{"compound": "BrCd2Cl5", "space_group": "C2, no. 5", "method": "evGW0@r2SCAN", "calculated band-gap energy [eV]": 6.0}
{"compound": "PPt5Zn", "space_group": "P4/mmm, no. 123", "method": "HSEsol", "calculated band-gap energy [eV]": 0.0}
{"compound": "Ga3In5Sb8", "space_group": "I-4m2, no. 119", "method": "DFT-PBEsol", "calculated band-gap energy [eV]": 0.0}
{"compound": "CsH2I4Rb", "space_group": "I422, no. 97", "method": "DFT-HSE06", "calculated band-gap energy [eV]": 4.6}